- Sn2SeTe, 2D sheet, -1.2% biaxial strain in its plane: DFT-HSE06 E_vac − E_VBM 4.06 eV
- Ge2Bi2Te5, sheet: HSE12s E_vac − E_VBM 5.38 eV
- SnCdSeTe, 2D sheet, +1% biaxial strain in its plane: DFT-r2SCAN (remark: doubtful) E_vac − E_VBM 5.07 eV
- InCl3, sheet, on the lattice of InBr3: DFT-r2SCAN E_vac − E_VBM 8.64 eV
- As2Se3, 2D sheet, +1.2% biaxial strain in its plane: HSE06@PBE E_vac − E_VBM 5.45 eV
- Na2BrI, 2D sheet: DFT-r2SCAN (remark: doubtful) E_vac − E_VBM 6.45 eV
- Sn2SSe3, 2D sheet: HSE06@PBE (remark: doubtful) E_vac − E_VBM 6.65 eV
- Sb2S3, 2D sheet, +1.6% uniaxial strain along a shortest lattice vector, other dimensions held: TPSS E_vac − E_VBM 5.59 eV
- SnGeBi4Se8, 2D sheet, +1% biaxial strain in its plane: HSE06+D3(BJ) (remark: doubtful: the run may have ended in a false, metastable or unconverged electronic or spin state) E_vac − E_VBM 6.04 eV
- Pb2SeTe, sheet: sX-LDA (remark: doubtful) E_vac − E_VBM 4.74 eV
- Ge2Bi2Se5, 2D sheet, +1% biaxial strain in its plane: DFT-r2SCAN E_vac − E_VBM 5.69 eV
- BiOI, 2D sheet, +0.75% biaxial strain in its plane: HSE06@PBE E_vac − E_VBM 6.90 eV
- WS2, 2D sheet: DFT-r2SCAN E_vac − E_VBM 5.89 eV
- InTe, sheet, on the lattice of InSe: DFT-r2SCAN E_vac − E_VBM 5.14 eV
- Sb2SeS2, 2D sheet, -1.5% biaxial strain in its plane: DFT-PBEsol E_vac − E_VBM 5.15 eV
- MgCl2, 2D sheet, +1% biaxial strain in its plane: DFT-r2SCAN E_vac − E_VBM 8.69 eV